At the DFT (r2SCAN) level, PdPt2NiSiGe (space group P3m1, #156) (superlattice with a 4 + 4 repeat) shows a volume of 14.7 Å³ per atom.

According to DFT (LDA), Nb2Cd3Ir3 (space group R-3m) (1 + 1 superlattice) has a volume of 16.1 Å³ per atom.

At the DFT (r2SCAN) level, Pb3SnSe2Te2 (space group Cm, #8) shows a volume of 31.7 Å³ per atom.

At the DFT (r2SCAN) level, Cs2BiSbTe4 (space group Pm, #6) (superlattice with a 2 + 2 repeat) shows a hole mass (harmonic mean over directions) of 1.323 m_e.